When the etch step H(g) → H (on its neighbour Si), with none of the surface's bonds parted (the first reaction of H• near the Si-Si back bond of (*Si)3SiCl) on Si(111) capped by a monolayer of Cl, one on each topmost Si (simulation cell with a 1.15 nm² cross-section parallel to the surface) is calculated with r2SCAN+rVV10 (remark: the saddle may be that of another motion), the Si-H distance at the transition state (a bond that the reaction forms) is 3.09 Å and the lower bound on the transition state's imaginary frequency is 308 cm-1.
When the reaction C3H9Si* + H2 → C3H10Si + H* at a full inhibitor layer of (diethylamino)trimethylsilane (bound by SiMe3(NEt2) + H* → SiC3H9* + C4H11N; 2.7 per nm²) on OH-terminated amorphous Al₂O₃ (7.2 OH nm⁻²) (cell footprint 1.11 nm²) is calculated with r2SCAN+rVV10 (remark: one patch of a glass that a learned potential made; the slab has a lower form), the Si-H distance at the transition state (a bond that the reaction forms) is 1.79 Å, the H-O distance at the transition state (a bond that the reaction forms) is 1.07 Å, the H-H distance at the transition state (a bond that the reaction breaks) is 1.24 Å, the Si-O distance at the transition state (a bond that the reaction breaks) is 1.79 Å and the lower bound on the transition state's imaginary frequency is 757 cm-1.
When the reaction SiH3* → SiH2* + H* (further dissociation; following SiH4 → SiH3* + H*; the grafted Si is bonded to three Ru of the surface) on bare Ru(0001) (1.01 nm² cell) is calculated with r2SCAN+rVV10 (remark: other bonds change too), the Si-H distance at the transition state (a bond that the reaction breaks) is 2.30 Å and the lower bound on the transition state's imaginary frequency is 345 cm-1.
We ran r2SCAN+rVV10 on the etch step (*O)3SiF + H2(g) → (*O)2SiHF + *OH (H2 breaking the Si-O back bond) on α-cristobalite SiO₂ cut along the (101) plane and hydroxylated to 4.9 Q³ Si–OH groups per nm² (computational cell spanning 1.63 nm² in the surface plane) and found that its Si-H distance at the transition state (a bond that the reaction forms) is 1.67 Å, its O-H distance at the transition state (a bond that the reaction forms) is 1.16 Å, its H-H distance at the transition state (a bond that the reaction breaks) is 1.08 Å, its Si-O distance at the transition state (a bond that the reaction breaks) is 1.80 Å and its lower bound on the transition state's imaginary frequency is 1198 cm-1.
We ran r2SCAN+rVV10 on the reaction SiH2* → SiH* + H* (further dissociation; following SiH4 → SiH3* + H* and then SiH3* → SiH2* + H*; the grafted Si is bonded to four Mo of the surface) on bare Mo(110) (1.12 nm² cell) and found that its Si-H distance at the transition state (a bond that the reaction breaks) is 1.84 Å and its lower bound on the transition state's imaginary frequency is 280 cm-1.
When the reaction C4H12NSi* + H2 → C4H13NSi + H* at a full inhibitor layer of bis(dimethylamino)dimethylsilane (bound by SiMe2(NMe2)2 → SiC4H12N* + C2H6N*; 1.1 per nm²) on bare TiN(100) slab (cell footprint 1.78 nm²) is calculated with r2SCAN+rVV10 (remark: its electronic state is in doubt; other bonds change too), the Si-H distance at the transition state (a bond that the reaction forms) is 1.56 Å, the H-N distance at the transition state (a bond that the reaction forms) is 1.03 Å, the H-H distance at the transition state (a bond that the reaction breaks) is 1.80 Å, the Si-N distance at the transition state (a bond that the reaction breaks) is 1.99 Å, the N-Ti distance at the transition state (a bond that the reaction breaks) is 2.26 Å and the lower bound on the transition state's imaginary frequency is 119 cm-1.
When the reaction SiH2I2 → SiHI2* + H* on Cu(111) (clean surface) (cell footprint 0.88 nm²) is calculated with r2SCAN+rVV10, the Si-H distance at the transition state (a bond that the reaction breaks) is 1.86 Å and the lower bound on the transition state's imaginary frequency is 423 cm-1.